{"compound": "hexagonal La2O3", "space_group": "P-3m1", "system": "Cu on La's site, charge +2, spin 1, about C1 symmetry, nucleus: O with 5 La at 2.67 to 2.78 Å and 2 O at 2.95 to 2.98 Å, with the most spin, mean of 2 alike", "method": "PBEsol on HSE06 geometries", "remark": "a lower, rearranged state exists", "¹⁷O A_iso [MHz]": -9.71, "electron–nuclear dipolar coupling constant T for ¹⁷O (A∥ = A_iso + 2T) [MHz]": -40.1, "nuclear quadrupole coupling constant of ¹⁷O [MHz]": -9.38, "net spin within the atom's Voronoi cell [electrons]": 0.577}
{"compound": "gaseous Mn(NH2)(CO)3⁺", "system": "sextet, cation of: amidotricarbonylmanganese", "method": "PBE0-D3(BJ)//ωB97X-D3(BJ)", "remark": "a ground state's spin is unsure", "Eel(quartet) − Eel(sextet) [eV]": 0.26}
{"compound": "NH2/NH-terminated β-Si3N4(0001) (6.0 NH2 nm⁻², 6.0 NH nm⁻²)", "system": "band of the antisymmetric N-H stretch of hydrogen-bonded NH2 bonded to Ru and Si (one mode per cell) at the reacting site after the step Ru(chd)(CO)3 → Ru(chd)(CO)2* + CO (chd = 1,3-cyclohexadiene), computational cell 1.5 nm² in area", "method": "r²SCAN+rVV10", "remark": "not checked against measurements; the product may have lower forms", "integrated IR absorption intensity per cell, polarised along the surface normal [km/mol]": 0.6}
{"compound": "Ca-doped monoclinic Hf0.25Zr0.75O2 (P21/c) with Ca on 3.12% of cation sites and charge-compensating vacancies on 1.56% of O sites", "system": "stress-free, Zr24Hf7CaO63 SQS supercell, one configuration", "method": "r²SCAN", "remark": "not checked against measurements", "total energy difference with respect to the polar Pca2_1 polymorph [meV per formula unit]": -46.7}
{"compound": "gaseous Bi(vinyl)3", "system": "name: trivinylbismuth", "method": "binary-encounter-Bethe (BEB) theory on G0W0 levels//ωB97X-D3(BJ)", "remark": "this method missed its lab check", "maximum total EI cross section [Å²]": 21.5}
{"compound": "SrTiO3–CaTiO3 perovskite superlattice with (001) orientation", "system": "3 and 1 cation planes in turn, stress-free, space group Pmc21", "method": "r²SCAN+rVV10", "remark": "not checked against measurements", "VBM O fraction": 0.98, "normalized projection of the CBM onto Ti atoms": 0.95}
{"compound": "amorphous gallium-zinc oxide (2:1 Ga:Zn)", "system": "O atom (bonded to 2 Ga and 1 Zn; 2.81 Å from the defect) at an O vacancy with one H 3.0 Å away (charge -1; as H on metal; the missing O was bonded to 2 Ga and 2 Zn; the metals nearest to the vacant site are Ga at 1.1 Å, Ga at 1.7 Å, Zn at 2.5 Å, Ga at 3.2 Å and Zn at 3.4 Å)", "method": "r²SCAN", "remark": "such values missed their lab check; a learned potential made the glass; metals trap two of the electrons; includes a lasting rearrangement of the glass", "¹⁷O quadrupole coupling constant (C_Q) [MHz]": 5.17, "ηQ": 0.31}
{"compound": "PtAl2", "space_group": "Fm-3m", "system": "free-standing (100) nanofilm (thickness 0.79 nm), 5 atomic layers, Al-terminated on both sides, T = 300 K, transport along [001]", "method": "PBEsol + non-self-consistent spin-orbit coupling on rescaled r²SCAN geometries", "remark": "not checked against measurements", "Sharvin conductance per unit width [G₀/nm]": 7.45, "Sharvin conductance per unit area [×10¹⁵ S/m²]": 0.734, "area-normalized ballistic conductance relative to bulk": 0.845, "σ/σ_bulk (same constant τ)": 0.645}
{"compound": "gas-phase dissociation Ti(NHtBu)(OMe)3 → Ti(OMe)3 + NHtBu", "method": "B2GP-PLYP-D3(BJ)//ωB97X-D3(BJ)", "remark": "not checked against measurements", "BDE(0 K) [eV]": 3.42}
{"compound": "a-In2O3", "system": "In atom (bonded to 6 O; 3.83 Å from the defect) at an O vacancy (charge 0; the missing O was bonded to 4 In; nearest metals In at 2.0 Å, In at 2.1 Å, In at 2.3 Å, In at 2.8 Å and In at 3.4 Å)", "method": "LAK on r²SCAN geometries", "remark": "such values missed their lab check, which had only other elements; a learned potential made the glass; the structure isn't a minimum in HSE06; it may ionize in a larger cell", "¹¹⁵In NMR quadrupolar coupling parameter C_Q [MHz]": 179}
{"compound": "quartz (SiO2)", "space_group": "P3_221", "system": "complex of aluminum replacing silicon and a lithium interstitial, charge -1, spin 1/2, about C1 symmetry, nucleus: O with 2 Si at 1.60 to 1.63 Å, 3.34 Å from the atom with the most spin", "method": "DD-PBE0 on HSE06 geometries", "remark": "this charge is never the stable one", "¹⁷O A_iso [MHz]": -96.0, "electron–nuclear dipolar coupling constant T for ¹⁷O (A∥ = A_iso + 2T) [MHz]": -4.76, "nuclear quadrupole coupling constant of ¹⁷O [MHz]": -5.98, "net spin within the atom's Voronoi cell [electrons]": 0.064}
{"compound": "gas-phase oxidative addition NbHCp2 + H2 → NbH3Cp2", "method": "ωB97X-D3(BJ)", "Hirshfeld charge of Nb in the first reactant [e]": 0.39, "H-H bond length (reacting bond, second reactant) [Å]": 0.76, "Mayer bond order of the reacting H–H bond in the second reactant": 1.00}
{"compound": "a-Si:H supercell of composition H12Si108 (hydrogen atomic fraction 10%)", "system": "reaction Si-H + CH3OH → Si-OCH3 + H2 of one molecule with one Si-H bond, at one 1.5 Å bond picked as typical, with the attacked Si bonded to H at 1.50, Si at 2.33, Si at 2.35 and Si at 2.48 Å, and the leaving H to 1 Si, before the molecule comes", "method": "r²SCAN+rVV10", "remark": "a learned potential made the glass", "Bader atomic charge Q of the attacked silicon centre [e]": 0.65, "q_Bader(leaving H) [e]": -0.62}
{"compound": "bare Rh(111)", "system": "Cl atom (bonded to W, and to 2 Rh of the surface; one of 2 alike) of intact adsorbed WCl5, coverage 1.01 per nm²", "method": "RPBE ΔSCF on r²SCAN+rVV10 geometries", "remark": "not checked against measurements; includes a rearrangement of the slab; may be in another magnetic state; at best metastable, as a reacted form is lower", "Cl 2p3/2 binding energy shift relative to Cl bonded to H in gas-phase HCl (work function of the adsorbate-free surface added) [eV]": -3.72}
{"compound": "oxidative addition IrCl3(g) + HI(g) → IrHCl3I(g)", "method": "ωB97M-V//ωB97X-D3(BJ)", "remark": "this method missed its lab check on transition metals' reaction enthalpies; strong spin-orbit coupling is left out", "ΔH of reaction at 298 K [kJ/mol]": -61.1, "molar Gibbs energy change on reaction at 100 °C and a pressure of 1 bar [kJ/mol]": -8.4, "molar Gibbs energy change on reaction at 200 °C and a pressure of 1 bar [kJ/mol]": 5.9, "molar Gibbs energy change on reaction at 300 °C and a pressure of 1 bar [kJ/mol]": 20.1, "molar Gibbs energy change on reaction at 400 °C and a pressure of 1 bar [kJ/mol]": 34.1}
{"compound": "BAs (F-43m) with Mg on 3.12% of the B sites (1.1×10²¹ cm⁻³)", "system": "periodic array of neutral dopants, at the undoped r2SCAN lattice, no spin-orbit coupling", "method": "HSE06 on r²SCAN geometries", "remark": "this method missed its lab check", "computed change in the gap between the host-like VBM and CBM on doping [eV]": -0.219}
{"compound": "InAlP2 (P-4m2) with Be on 6.25% of the Al sites (6.8×10²⁰ cm⁻³)", "system": "ordered alloy, periodic array of neutral dopants, at the undoped r2SCAN lattice, no spin-orbit coupling", "method": "TASK on r²SCAN geometries", "remark": "not checked against measurements", "Fermi velocity relative to that of the undoped band, corrected for supercell zone folding": 0.98, "unfolded-band spectral weight at kF [%]": 97, "Be contribution to the band at the Fermi level [%]": 0.6, "replaced-atom character of the undoped band at the Fermi surface [%]": 0.3}
{"compound": "Ru(0001), with a full layer of H in fcc hollows", "system": "surface Ru atom (bonded to 3 H and 9 Ru, and to B of the adsorbate; 0.1 Å above the adsorbate-free surface's top heavy atom; one of 3 alike) beside intact adsorbed BH3, coverage 0.99 per nm²", "method": "RPBE ΔSCF on r²SCAN+rVV10 geometries", "remark": "its lab check passed, but had no case like this; a bond of the surface opens", "Ru 3d5/2 BE (vs. EF, one-point calibration to experiment) [eV]": 280.07, "ruthenium 3d5/2 core-electron binding energy shift (ΔCEBE) from the same level in the substrate [eV]": 0.08}
{"compound": "gaseous Si(nBu)Cl2", "system": "name: butyldichlorosilicon", "method": "binary-encounter-Bethe (BEB) theory on G0W0 levels//ωB97X-D3(BJ)", "remark": "this method missed its lab check", "maximum total EI cross section [Å²]": 21.7}
{"compound": "In-Ga-Zn oxide (amorphous, 5:1:3 metal atomic ratio)", "system": "O atom (bonded to 3 In; 3.62 Å from the defect) at an O vacancy (charge +2; the missing O was bonded to 2 In and 2 Zn; nearest metals In at 2.1 Å, Zn at 2.2 Å, In at 2.6 Å, Zn at 2.8 Å and In at 3.4 Å)", "method": "r²SCAN", "remark": "such values missed their lab check; a learned potential made the glass", "¹⁷O quadrupole coupling constant (C_Q) [MHz]": 5.72, "ηQ": 0.25}
{"compound": "gaseous Ni(MeCp)(allyl)", "system": "name: (allyl)(methylcyclopentadienyl)nickel", "method": "binary-encounter-Bethe (BEB) theory on G0W0 levels//ωB97X-D3(BJ)", "remark": "not checked against measurements", "maximum total EI cross section [Å²]": 27.5, "electron impact energy at maximum σ_ion [eV]": 78}
{"compound": "H2O2 on fluorinated anatase TiO2(101), 5.2 terminal + 5.2 bridging F per nm²", "system": "molecularly adsorbed at 0.86 per nm²", "method": "r²SCAN+rVV10", "closest bonding distance of adsorbate O to surface Ti [Å]": 2.28, "shortest H···F hydrogen-bond distance (adsorbate O-H donor) [Å]": 1.86, "largest O-O bond length change upon adsorption [Å]": -0.013, "maximum adsorption-induced O–H bond length change [Å]": 0.012}
{"compound": "amorphous In-Ga-Zn oxide (In:Ga:Zn = 1:2:1)", "system": "Zn atom (bonded to 4 O; 2.88 Å from the defect) at interstitial H (charge -1; as H on metal; nearest metals Zn at 1.6 Å, Zn at 1.8 Å, Zn at 2.9 Å, In at 3.3 Å and Ga at 3.5 Å)", "method": "LAK on r²SCAN geometries", "remark": "such values missed their lab check; a learned potential made the glass; usually not the lowest form at this charge; includes a lasting rearrangement of the glass; the sign means little, as η is near 1", "zinc-67 quadrupolar coupling C_Q [MHz]": 21.1}
{"compound": "monoclinic HfO2", "space_group": "P2_1/c", "system": "complex of niobium replacing hafnium and tin replacing hafnium, charge 0, spin 1/2, about C1 symmetry, nucleus: Sn with 7 O at 2.03 to 2.36 Å, part of the defect, 3.4 Å from the atom with the most spin", "method": "PBEsol on HSE06 geometries", "net spin within the atom's Voronoi cell [electrons]": 0.047}